Simulation summary

compound & space group & theory & calculated lowest direct bandgap [eV] \\
\hline
AuK₂Se₆U₂ & C2/m & hybrid DFT (HSE06) & 0.92 \\